{"compound": "La6In2NO", "space_group": "Fm-3m", "system": "neutral C interstitial, 40-atom cell, from the pure elements", "method": "r2SCAN meta-GGA", "ΔEf [eV]": 0.9}
{"compound": "Sc2Pt4AlSi3", "space_group": "P-4m2", "system": "Sc(Pt)^{×} (site 3 of 3), 40-atom cell, from the pure elements", "method": "HSE06 hybrid DFT", "remark": "doubtful: it includes the strain energy of another functional's geometry", "ΔEf [eV]": 3.8}
{"compound": "CrRh2Co", "space_group": "I4/mmm", "system": "C(i)^{×}, 32-atom cell, from the pure elements", "method": "r2SCAN meta-GGA", "ΔEf [eV]": 0.2}
{"compound": "InGaAl5P7", "space_group": "R3m", "system": "V(P)^{×} (site 5 of 7), 42-atom cell, from the pure elements", "method": "r2SCAN+D3(BJ)-ATM", "remark": "doubtful: it includes the strain energy of another functional's geometry", "ΔEf [eV]": 4.6}
{"compound": "Ca6Mg2N", "space_group": "Fm-3m", "system": "Ca(i)^{×}, 36-atom cell, from the pure elements", "method": "r2SCAN meta-GGA", "remark": "doubtful", "ΔEf [eV]": 2.6}
{"compound": "Ti4Co7Ge3Si3", "space_group": "R3m", "system": "Ge(Co)^{×} (6-fold site), 34-atom cell, from the pure elements", "method": "HSE06 hybrid DFT", "remark": "doubtful: it includes the strain energy of another functional's geometry", "ΔEf [eV]": 4.1}
{"compound": "Hf2Ta5MoC6", "space_group": "P1", "system": "V(Hf)^{×} (site 1 of 2), 28-atom cell, from the pure elements", "method": "r2SCAN meta-GGA", "ΔEf [eV]": 4.7}
{"compound": "MoMn2Co", "space_group": "Fm-3m", "system": "neutral Co-on-Mn antisite, 32-atom cell, from the pure elements", "method": "BEEF-vdW", "remark": "doubtful: it includes the strain energy of another functional's geometry", "ΔEf [eV]": 0.5}
{"compound": "VIn2AlO6", "space_group": "R3", "system": "v(In)^{×} (site 2 of 2), 40-atom cell, from the pure elements", "method": "DFT (PBEsol)", "ΔEf [eV]": 0.4}
{"compound": "ZrPtSe4", "space_group": "C2/m", "system": "Pt(i)^{×}, 36-atom cell, from the pure elements", "method": "r2SCAN-L", "remark": "doubtful: it includes the strain energy of another functional's geometry", "ΔEf [eV]": 0.9}
{"compound": "TaGe2", "space_group": "P3212", "system": "V(Ge)^{×}, 27-atom cell, Ge-rich", "method": "optB88-vdW", "remark": "doubtful: it includes the strain energy of another functional's geometry", "ΔEf [eV]": 0.7}
{"compound": "Sr3Ta4O12", "space_group": "Im-3", "system": "V(Sr)^{×}, 38-atom cell, from the pure elements", "method": "SevenNet-0 (machine-learned potential)", "remark": "doubtful", "ΔEf [eV]": 1.9}
{"compound": "Zr3GeN2", "space_group": "P63/mmc", "system": "N(Ge)^{×}, 36-atom cell, from the pure elements", "method": "MACE-MPA-0 (machine-learned potential)", "ΔEf [eV]": 0.1}
{"compound": "Sc2S3", "space_group": "R-3", "system": "V(Sc)^{×} (site 1 of 3), 30-atom cell, S-rich", "method": "HSE06 hybrid DFT", "remark": "doubtful: it includes the strain energy of another functional's geometry", "ΔEf [eV]": 4.9}
{"compound": "PdZn2F6", "space_group": "P-31m", "system": "H(i)^{×}, 27-atom cell, from the pure elements", "method": "r2SCAN meta-GGA", "remark": "doubtful: a missing or small moment may come from starting with too little spin, or none", "ΔEf [eV]": -0.5}
{"compound": "MgPd9Cu2", "space_group": "P4/mmm", "system": "Mg(Pd)^{×} (site 1 of 4), 48-atom cell, from the pure elements", "method": "PET-MAD-S 1.6 (machine-learned potential)", "ΔEf [eV]": -0.9}
{"compound": "TaNb3V2C3", "space_group": "P3m1", "system": "v(Ta)^{×}, 36-atom cell, from the pure elements", "method": "r2SCAN+rVV10+SOC", "remark": "doubtful: it includes the strain energy of another functional's geometry", "ΔEf [eV]": 5.1}
{"compound": "Sc2MoCr", "space_group": "P4mm", "system": "neutral Mo vacancy, 32-atom cell, from the pure elements", "method": "r2SCAN+rVV10", "ΔEf [eV]": 2.8}
{"compound": "CsCuSe4", "space_group": "P212121", "system": "Ar(i)^{×}, 48-atom cell, from the pure elements", "method": "r2SCAN meta-GGA", "ΔEf [eV]": 1.2}
{"compound": "MgCu2SiS2Se2", "space_group": "C2", "system": "Si(Mg)^{×}, 32-atom cell, from the pure elements", "method": "DFT (PBEsol)", "ΔEf [eV]": 3.5}
{"compound": "Cr3Al4", "space_group": "I4/mmm", "system": "V(Al)^{×} (next to 8 Al and 6 Cr), 35-atom cell, Cr-rich", "method": "r2SCAN meta-GGA", "remark": "doubtful: the cells may be in different spin or electronic states, so their differences needn't come from the stated change", "ΔEf [eV]": 0.6}
{"compound": "RbScCr2O8", "space_group": "C2/m", "system": "neutral Li interstitial, 36-atom cell, from the pure elements", "method": "SCAN+rVV10", "remark": "doubtful: it includes the strain energy of another functional's geometry", "ΔEf [eV]": -2.5}
{"compound": "ScCuB", "space_group": "Cmcm", "system": "neutral Cu vacancy, 30-atom cell, from the pure elements", "method": "r2SCAN meta-GGA", "ΔEf [eV]": 1.2}
{"compound": "ordered Ga0.75Al0.25As0.5Sb0.5", "space_group": "Pm", "system": "Al(Sb)^{×} (next to 4 Ga), 32-atom cell, from the pure elements", "method": "DFT-LDA", "remark": "doubtful: it includes the strain energy of another functional's geometry", "ΔEf [eV]": 1.5}